GGA-PBEsol run on hydroxylated m-HfO2(001) (7.6 μ-OH per nm²), band of the bend of OH bonded to two Hf (the 2nd highest in wavenumber of 5 such; one mode per cell) at the reacting site after the step O-H* + (O)2HfCl2* → (O)3HfCl* + HCl (earlier: HfCl4 binds at O-H and loses Cl as HCl, then the grafted group loses Cl as HCl to another O-H; one surface proton had also moved), cell area 1.1 nm² (remark: such values missed their lab check in r2SCAN+rVV10; the product may have lower forms) finished: harmonic vibrational wavenumber ν̃ = 1142 cm⁻¹
r2SCAN+rVV10 run on α-cristobalite SiO2(101) with 4.9 single silanols per nm², band of the antisymmetric C-H stretch of CH3 bonded to In (4 modes per cell) at the reacting site after the step O-SiMe3* + InMe3 → O-InMe2* + SiMe4 (earlier: SiMe3(NMe2) binds at O-H and loses NMe2 as HNMe2), 1.6 nm² cell (remark: such values missed their lab check in r2SCAN+rVV10; the product may have lower forms) finished: harmonic vibrational frequency (intensity-weighted average) = 3130 cm⁻¹, anharmonic frequency (Morse estimate) = 3002 cm⁻¹, harmonic wavenumber ν̃ of the deuterated analogue (D instead of H) = 2317 cm⁻¹
r2SCAN+rVV10 run on otherwise H-covered Si(001)-2×1, band of the antisymmetric deformation of CH3 bonded to Si (2 modes per cell) at the reacting site after the step SiH3CH3(g) → SiH3* + CH3* (at the two atoms of one dimer (bare Si and bare Si)), 2.4 nm² cell (remark: the product may have lower forms) finished: harmonic vibrational frequency (intensity-weighted average) = 1435 cm⁻¹, harmonic wavenumber ν̃ of the deuterated analogue (D instead of H) = 1036 cm⁻¹
rev-vdW-DF2 run on β-Si3N4(0001) with 6.0 NH2/nm² and 6.0 NH/nm², band of the scissor of NH2 bonded to Si (7 modes per cell) at the reacting site before the step N-H* + HfI4 → N-HfI3* + HI, cell area 1.5 nm² (remark: such values missed their lab check in r2SCAN+rVV10) finished: harmonic vibrational frequency (intensity-weighted average) = 1486 cm⁻¹
r²SCAN run on alpha-alumina, (Y(Al) + C(O)) complex, charge +3, C1 symmetry, local vibrational mode: the 2nd highest of 2, mainly a stretch of O-C (remark: its lab check passed, but had no case like this) finished: ω_harm = 943 cm⁻¹, harmonic frequency with ¹³C substituted for ¹²C at the defect C atom = 924 cm⁻¹, ¹⁸O-labelled mode wavenumber in the harmonic approximation (label replacing one ¹⁶O at 1.44 Å from the C of the defect) = 932 cm⁻¹